1. Ta2O5 (C2/m): rVV10 first-shell ⟨d⟩ at the Ta site 1.964 Å